{"compound": "one Au atom on free-standing pristine monolayer WSe2 in the 1H phase, under 2% biaxial tension", "method": "r2SCAN+rVV10", "remark": "not checked against measurements", "cross-layer diffusion barrier starting at the landing site [eV]": 2.91}
{"compound": "one Pd atom on free-standing monolayer 1H-WSe2 with two Se vacancies, one in each face and as close as they can be", "method": "HSE06+rVV10 on r2SCAN+rVV10 geometries", "remark": "not checked against measurements", "cross-layer diffusion barrier starting at the landing site [eV]": 3.10}
{"compound": "Sn adatom on free-standing h-BN monolayer containing a four-atom nanopore (one N and its three nearest neighbours) with one H attached to each of its 6 rim atoms", "method": "RPBE on r2SCAN+rVV10 geometries", "remark": "not checked against measurements; assumes that the spin changes freely", "cross-layer diffusion barrier starting at the landing site [eV]": 2.03}
{"compound": "Ni adatom on freestanding 1H-MoS2 (monolayer, ε = 2% biaxial tension) with one S vacancy on each side, nearest to each other", "method": "HSE06+rVV10 on r2SCAN+rVV10 geometries", "remark": "not checked against measurements; the top is a crossing of two electronic states", "cross-layer diffusion barrier starting at the landing site [eV]": 1.36}